PBEsol predicts that the (100) surface of Sc2Pd2Sn (P4/mbm) (7.5 Å film) has an E_vac − EF of 3.6 eV.

r2SCAN predicts that a film with its surfaces parallel to the (110) planes of YAuAgIn (about 10 Å thick) has an E_vac − EF of 3.9 eV.

PBEsol gives a (010) film of AlCu (about 8 Å thick (on the ordered crystal's own axes)) an E_vac − EF of 4.7 eV.

In the lab, Rb (Im-3m) shows a work function of 2.1 eV (approximate value, photoelectric). WC predicts that a (001)-oriented Rb surface (I4/mmm) (21.3 Å film) has an E_vac − EF of 0.8 eV.